First-principles data

| formula | symmetry | system | method | density of states within about 0.2 eV of the Fermi energy [states/eV per atom] |
|---|---|---|---|---|
| TaAuAl | P4/nmm, #129 | (001) surface, 8.7 Å film | HSE12s | 0.382 |
| BaAu | Pnma, #62 | (100) surface, 8.3 Å film | optB88-vdW | 0.753 |
| Sc4TiN5 | I4/mmm | (110) surface, 4.4 Å film | HSEsol | 0.135 |
| Ta2Ni2GeSi | Pmc21 | (010) surface, 14.1 Å film | r2SCAN meta-GGA | 0.714 |